HSE06 predicts that the phosphorus–niobium complex ($\mathrm{P_{Se}}$–$\mathrm{Nb_{W}}$) in 2H-WSe$_{2}$ has a binding energy (energy released on pairing) for E$_{F}$ at the VBM of 0.02 eV, a binding energy (energy released on pairing) for E$_{F}$ at midgap of -0.65 eV, a binding energy (energy released on pairing) for E$_{F}$ at the CBM of -0.65 eV and a binding energy (energy released on pairing) for neutral pair from neutral constituents of 0.02 eV.
HSE06 predicts that the strontium–hafnium complex ($\mathrm{Sr_{La}}$–$\mathrm{Hf_{Al}}$) in rhombohedral perovskite LaAlO$_{3}$ has a binding energy (energy released on pairing) for neutral pair from neutral constituents of 5.36 eV.
HSE06 gives the fluorine–carbon complex ($\mathrm{F_{i}}$–$\mathrm{C_{O}}$) in monoclinic HfO$_{2}$ (remark: C_O–F_i(+3) can rearrange into a lower defect; C_O–F_i can rearrange into a lower defect; F_i can rearrange into a lower defect) a binding energy (energy released on pairing) for $\mathrm{C_{O}}^{4+}$ + $\mathrm{F_{i}}^{-}$ → ($\mathrm{C_{O}}$–$\mathrm{F_{i}}$)$^{3+}$ of 2.42 eV.
r2SCAN predicts that the potassium–carbon complex ($\mathrm{K_{i}}$–$\mathrm{C_{O}}$) in alpha-quartz SiO$_{2}$ (P3$_{2}$21) (remark: C_O–K_i(+3) may not be converged; the host may rearrange around C_O–K_i(+3)) has a binding energy (energy released on pairing) for $\mathrm{C_{O}}^{2+}$ + $\mathrm{K_{i}}^{+}$ → ($\mathrm{C_{O}}$–$\mathrm{K_{i}}$)$^{3+}$ of -1.09 eV.
HSE06 predicts that P on Si's site next to a vacancy of N in beta-Si3N4 (P63/m) (remark: P_Si–v_N can rearrange into a lower defect; some electrons of P_Si(-3) may be the host's own) has a binding energy (energy released on pairing) for E$_{F}$ at the CBM of 0.85 eV.
HSE06 predicts that Ga on Hf's site next to La on Zr's site in HfZrO4 (Pc) (an ordered alloy) has a binding energy (energy released on pairing) for $\mathrm{Ga_{Hf}}^{-}$ + $\mathrm{La_{Zr}}^{-}$ → ($\mathrm{Ga_{Hf}}$–$\mathrm{La_{Zr}}$)$^{2-}$ of 0.06 eV.
PBE0 predicts that Al on La's site next to Zr on La's site in hexagonal La2O3 (P-3m1) (remark: the host may rearrange around Al_La–Zr_La(+2)) has a binding energy (energy released on pairing) for $\mathrm{Al_{La}}^{+}$ + $\mathrm{Zr_{La}}^{+}$ → ($\mathrm{Al_{La}}$–$\mathrm{Zr_{La}}$)$^{2+}$ of 0.15 eV.
HSE06 gives Cd on In's site next to Cd on In's site in zinc-blende InP (F-43m) (remark: the host may rearrange around Cd_In–Cd_In(+1)) a binding energy (energy released on pairing) for $\mathrm{Cd_{In}}^{-}$ + $\mathrm{Cd_{In}}^{-}$ + 3 h⁺ → ($\mathrm{Cd_{In}}$–$\mathrm{Cd_{In}}$)$^{+}$ of 0.12 eV.
HSE06 predicts that Al on Zr's site next to Mg on Zr's site in monoclinic ZrO2 (P21/c) (remark: the host may rearrange around Al_Zr–Mg_Zr(-1)) has a binding energy (energy released on pairing) for $\mathrm{Al_{Zr}}^{-}$ + $\mathrm{Mg_{Zr}}^{0}$ → ($\mathrm{Al_{Zr}}$–$\mathrm{Mg_{Zr}}$)$^{-}$ of 1.11 eV.
HSE06 predicts that the zirconium–carbon complex ($\mathrm{Zr_{Al}}$–$\mathrm{C_{O}}$) in corundum (Al$_{2}$O$_{3}$) (remark: C_O–Zr_Al(+7) has rearranged away from the named sites; C_O–Zr_Al(+7) may not be converged; the host may rearrange around C_O–Zr_Al(+7); C_O(+6) may not be converged) has a binding energy (energy released on pairing) for $\mathrm{C_{O}}^{6+}$ + $\mathrm{Zr_{Al}}^{+}$ → ($\mathrm{C_{O}}$–$\mathrm{Zr_{Al}}$)$^{7+}$ of -2.65 eV.
r2SCAN gives the zinc–cadmium complex ($\mathrm{Zn_{Ga}}$–$\mathrm{Cd_{Ga}}$) in wurtzite GaN a binding energy (energy released on pairing) for $\mathrm{Cd_{Ga}}^{0}$ + $\mathrm{Zn_{Ga}}^{0}$ → ($\mathrm{Cd_{Ga}}$–$\mathrm{Zn_{Ga}}$)$^{0}$ of 0.21 eV, a binding energy (energy released on pairing) for $\mathrm{Cd_{Ga}}^{0}$ + $\mathrm{Zn_{Ga}}^{-}$ → ($\mathrm{Cd_{Ga}}$–$\mathrm{Zn_{Ga}}$)$^{-}$ of 0.20 eV and a binding energy (energy released on pairing) for $\mathrm{Cd_{Ga}}^{-}$ + $\mathrm{Zn_{Ga}}^{-}$ → ($\mathrm{Cd_{Ga}}$–$\mathrm{Zn_{Ga}}$)$^{2-}$ of -0.49 eV.
HSE06 predicts that the vacancy–antimony complex ($\mathrm{v_{Sn}}$–$\mathrm{Sb_{Sn}}$) in cassiterite (SnO$_{2}$) (remark: Sb_Sn–v_Sn can rearrange into a lower defect; v_Sn(-4) may not be converged; v_Sn can rearrange into a lower defect) has a binding energy (energy released on pairing) for $\mathrm{Sb_{Sn}}^{+}$ + $\mathrm{v_{Sn}}^{4-}$ → ($\mathrm{Sb_{Sn}}$–$\mathrm{v_{Sn}}$)$^{3-}$ of 1.98 eV.